{"formula": "Ti₅Si₃", "sg": "P6₃/mcm", "xc": "r2SCAN meta-GGA", "average DOS within approximately ±0.4 eV of the Fermi level [states/eV per atom]": 0.643}
{"formula": "VPtGe", "sg": "P21/m", "xc": "SevenNet-l3i5 (machine-learned potential)", "remark": "doubtful: it relaxed to a cell whose proportions differ from the given one's by over 8%", "V/N [Å^3/atom]": 14.5}